Computed values

Q: What does r2SCAN+U give for ZnCo2HfO6 in C2?
A: The E_form is -2.07 eV atom⁻¹.

Q: What does r²SCAN give for Na2CoN in P-3m1, No. 164?
A: The maximum local magnetic moment is 1.37 Bohr magnetons, the saturation magnetisation μ_0M_s is 0.00 T and the magnetic energy difference ΔE = E_other − E_FM (lowest-energy other order) is -352 meV per magnetic atom.

Q: What does r²SCAN give for LaGa3O3 in Pmma, No. 51?
A: The E_form is -1.93 eV atom⁻¹.

Task: estimate the r²SCAN result for CaFe2ScN3 in R3m, No. 160.
Answer: E_form -0.89 eV atom⁻¹

Task: estimate the r²SCAN result for BaMnPd6 in Fm-3m, No. 225.
Answer: maximum local magnetic moment 4.40 Bohr magnetons, saturation magnetisation μ_0M_s 0.00 T, modulus of the electron spin polarization P(E_F) 0.00 % and magnetic energy difference ΔE = E_other − E_FM (lowest-energy other order) -35 meV per magnetic atom

Q: What does G0W0 with spin-orbit coupling give for Cd3SeS2 in Cc, No. 9?
A: The theoretical bandgap is 2.04 eV.

Q: What does r2SCAN+rVV10 give for HoOBr in Pmmn, No. 59 (remark: 4f levels left out)?
A: The E_exf is 12.8 meV Å⁻², the single-layer E_vac − E_VBM (E_vac − E_F for a metal) is 7.85 eV, the theoretical difference between the minimum direct gap and the fundamental band gap of the freestanding monolayer is 0.24 eV, the theoretical band gap increase from bulk to freestanding monolayer is 0.10 eV and the vacuum level difference across the freestanding monolayer is 0.00 eV.

Task: estimate the r²SCAN result for MgPdF5 in Cm.
Answer: net spin moment 0.00 μ_B/atom